DFT results

We ran r2SCAN+rVV10 on Rb5PuO4 (No. 2) and found that its Bader volume averaged over Rb sites is 34.9 Å3, its Bader volume averaged over Pu sites is 17.2 Å3 and its Bader volume averaged over O sites is 17.6 Å3. We ran DFT (r2SCAN) on Sr2Ag4AuZn3 (P-4m2) and found that its Bader volume averaged over Sr sites is 20.0 Å3, its Bader volume averaged over Ag sites is 24.5 Å3, its Bader volume averaged over Au sites is 26.7 Å3 and its Bader volume averaged over Zn sites is 18.7 Å3. We ran DFT (r2SCAN) on TiRh5P (No. 123) and found that its Bader volume averaged over Ti sites is 8.9 Å3, its Bader volume averaged over Rh sites is 15.5 Å3 and its Bader volume averaged over P sites is 11.4 Å3. We ran r2SCAN+U+rVV10 on Cs2NaCrBr6 (No. 164) and found that its Bader volume averaged over Cs sites is 39.1 Å3, its Bader volume averaged over Na sites is 8.6 Å3, its Bader volume averaged over Cr sites is 10.3 Å3 and its Bader volume averaged over Br sites is 37.7 Å3. We ran r2SCAN+rVV10 on Tl2HgI8 (No. 12) and found that its Bader volume averaged over Hg sites is 23.3 Å3, its Bader volume averaged over Tl sites is 26.7 Å3 and its Bader volume averaged over I sites is 47.8 Å3. When TaRh (No. 123) is calculated with DFT (r2SCAN), the Bader volume averaged over Ta sites is 13.8 Å3 and the Bader volume averaged over Rh sites is 17.4 Å3. When Cs3Gd(PO4)2 (No. 4) is calculated with DFT (r2SCAN), the Bader volume averaged over Cs sites is 35.5 Å3, the Bader volume averaged over Gd sites is 15.1 Å3, the Bader volume averaged over P sites is 2.8 Å3 and the Bader volume averaged over O sites is 17.5 Å3. We ran r2SCAN+U on K2PbNpCl8 (P2/m) and found that its Bader volume averaged over K sites is 22.0 Å3, its Bader volume averaged over Pb sites is 25.8 Å3, its Bader volume averaged over Np sites is 18.5 Å3 and its Bader volume averaged over Cl sites is 37.3 Å3. We ran DFT (r2SCAN) on Ti3Rh3Ga2 (R3m) and found that its Bader volume averaged over Ti sites is 10.4 Å3, its Bader volume averaged over Rh sites is 19.0 Å3 and its Bader volume averaged over Ga sites is 13.7 Å3. We ran DFT (r2SCAN) on Ce2TaS6 (No. 14) and found that its Bader volume averaged over Ce sites is 18.7 Å3, its Bader volume averaged over Ta sites is 11.6 Å3 and its Bader volume averaged over S sites is 25.5 Å3. When stoiberite (Cu5V2O10) is calculated with DFT (r2SCAN), the Bader volume averaged over Cu sites is 10.2 Å3, the Bader volume averaged over V sites is 7.5 Å3 and the Bader volume averaged over O sites is 13.3 Å3. We ran r2SCAN+rVV10 on Cs2Gd2Se3S (P3m1) and found that its Bader volume averaged over Cs sites is 36.6 Å3, its Bader volume averaged over Gd sites is 17.6 Å3, its Bader volume averaged over Se sites is 37.1 Å3 and its Bader volume averaged over S sites is 33.6 Å3. We ran DFT (r2SCAN) on NdEuCuS3 (No. 62) and found that its Bader volume averaged over Nd sites is 18.8 Å3, its Bader volume averaged over Eu sites is 19.2 Å3, its Bader volume averaged over Cu sites is 13.0 Å3 and its Bader volume averaged over S sites is 25.5 Å3. We ran DFT (r2SCAN) on Zn4Ga5Al2 (C2/m) and found that its Bader volume averaged over Zn sites is 16.9 Å3, its Bader volume averaged over Ga sites is 18.7 Å3 and its Bader volume averaged over Al sites is 13.3 Å3. We ran DFT (r2SCAN) on Nb3V8Au (No. 156) and found that its Bader volume averaged over Nb sites is 16.7 Å3, its Bader volume averaged over V sites is 13.3 Å3 and its Bader volume averaged over Au sites is 23.0 Å3. When HgNpGeI6 (P312) is calculated with r2SCAN+rVV10, the Bader volume averaged over Hg sites is 38.9 Å3, the Bader volume averaged over Np sites is 21.6 Å3, the Bader volume averaged over Ge sites is 19.2 Å3 and the Bader volume averaged over I sites is 49.9 Å3.